Calculated properties

- CoNi4Be (P4/mmm), (102) facet: DFT-r2SCAN surface energy γ 2.4 J/m²
- Na4Zn3S5 (Pnma): DFT-r2SCAN volumetric mass density 3.15 g/cm³, energy above the lowest-energy combination of other phases -5 meV/atom, E_coh per atom 3.11 eV atom⁻¹
- Mg3HgO4 (Pmn21): r2SCAN+rVV10 calculated energy band gap 1.6 eV
- HgGa4As4S (R3m): DFT-r2SCAN volumetric mass density 5.78 g/cm³, energy above the lowest-energy combination of other phases 13 meV/atom, E_coh per atom 3.05 eV atom⁻¹